DFT results

rhombohedral PtMnO$_2$ (R$\bar{3}$m); DFT-r2SCAN (remark: doubtful); mean Fermi velocity: 3.744 10⁵ m/s
B2 IrAl, uniaxial [001] strain of +0.75%; DFT-PBEsol (remark: doubtful); mean Fermi velocity: 4.064 10⁵ m/s
cubic YBi (Pm$\bar{3}$m); SCAN (remark: doubtful); mean Fermi velocity: 3.557 10⁵ m/s
HfTe (P4/nmm), +3.6% biaxial strain in the (001) plane, other dimensions held; DFT (LDA) (remark: doubtful); mean Fermi velocity: 3.215 10⁵ m/s
Bi2PS (R-3m); DFT-PBEsol; mean Fermi velocity: 8.919 10⁵ m/s
monoclinic BiP (C2/m), at a pressure of 0.5 GPa; mBEEF (remark: doubtful); mean Fermi velocity: 10.75 10⁵ m/s
hexagonal Al (P6/mmm); HSE03 (remark: doubtful); mean Fermi velocity: 15.80 10⁵ m/s
tetragonal CsO$_2$, biaxially strained by +2.4% in the (001) plane, cell otherwise fixed; optB88-vdW; mean Fermi velocity: 0.918 10⁵ m/s; energy relative to the unstrained cell: 4.586 meV/atom; mean in-plane stress, positive in tension: 1.430 GPa
rhombohedral Hf$_2$GaC (R3m), at a pressure of 2 GPa; DFT-HSE06; mean Fermi velocity: 7.591 10⁵ m/s
cubic ZrAu$_2$Al (Fm$\bar{3}$m); DFT-HSE06 (remark: doubtful); mean Fermi velocity: 9.378 10⁵ m/s
cubic HfAuCuIn (F$\bar{4}$3m); PBEsol+SOC (remark: doubtful); mean Fermi velocity: 6.797 10⁵ m/s
PbZnTe2 (Amm2); r2SCAN+rVV10 (remark: doubtful); mean Fermi velocity: 4.922 10⁵ m/s
monoclinic Si$_2$CGe (C2/m); LDA (VWN); mean Fermi velocity: 7.176 10⁵ m/s
tetragonal TiNi$_2$Pt (P4/mmm), ε$_{biax}$ = -1.5% in the (001) plane; N12; mean Fermi velocity: 2.394 10⁵ m/s; energy relative to the unstrained cell: 6.258 meV/atom; mean in-plane stress, positive in tension: -5.319 GPa
hexagonal InBi$_2$ (P6/mmm), uniaxial [1$\bar{1}$00] strain of -0.8%; SCAN (remark: doubtful); mean Fermi velocity: 10.61 10⁵ m/s
rhombohedral ordered Mg$_{0.5}$Zn$_{0.5}$In (R$\bar{3}$m); DFT-PBEsol (remark: doubtful); mean Fermi velocity: 11.41 10⁵ m/s
cubic TiIr (Pm$\bar{3}$m), at a pressure of 8 GPa; r2SCAN+rVV10 (remark: doubtful); mean Fermi velocity: 3.006 10⁵ m/s
Ti (P6/mmm), +0.5% uniaxial strain along [0001]; TPSS; mean Fermi velocity: 2.227 10⁵ m/s; energy relative to the unstrained cell: 0.119 meV/atom; uniaxial stress, positive in tension: 1.228 GPa
Ni2CuAl (P2/m); DFT-r2SCAN (remark: doubtful); mean Fermi velocity: 3.322 10⁵ m/s
orthorhombic BaIr (Cmcm); OFR2 (remark: doubtful); mean Fermi velocity: 3.927 10⁵ m/s
B11 TiAg (P4/nmm); OFR2 (remark: doubtful); mean Fermi velocity: 2.594 10⁵ m/s
BaSrIrMg (R3m), -2.4% biaxial strain in the (0001) plane; vdW-DF2 (remark: doubtful); mean Fermi velocity: 3.618 10⁵ m/s
AuCu I, uniaxial [110] strain of +1.6%; HSEsol (remark: doubtful); mean Fermi velocity: 11.46 10⁵ m/s
tetragonal MgInSnAs (P4mm); WC (remark: doubtful); mean Fermi velocity: 7.215 10⁵ m/s